Simulation summary

HSE06 ΔSCF on r2SCAN+rVV10 geometries run on gaseous butanal, C atom (bonded to 2 H and 2 C; C-C 1.50 to 1.52 Å), free molecule finished: core-level C 1s binding energy (from the vacuum level, calibrated to one measured line) = 291.18 eV, core-level C 1s binding-energy shift (relative to C bonded to 4 H in gaseous CH4) = 0.34 eV